alpha-SnO (space group P4/nmm), In on Sn's site next to a vacancy of O, charge -1, atom: Sn with 3 O at 2.24 to 2.29 Å, 2.1 Å from the defect; HSE06 ΔSCF on r2SCAN geometries (remark: such values missed their lab check, which had only other elements); Sn 3d core-level shift (CLS) referenced to the ideal bulk crystal: -0.76 eV
wurtzite GaN (space group P63mc), Sc on Ga's site next to Sn on Ga's site, charge +1, atom: Sn with 4 N at 2.03 to 2.05 Å, part of the defect; r2SCAN ΔSCF (remark: such values missed their lab check, which had only other elements); Sn 3d XPS chemical shift vs. Sn on the Ga site (q = +1): -0.04 eV; initial-state term of ΔE_B(Sn 3d) (reference: Sn on the Ga site, defect charge +1): -0.03 eV; final-state component of the Sn 3d CLS (vs. Sn_Ga with q = +1): -0.01 eV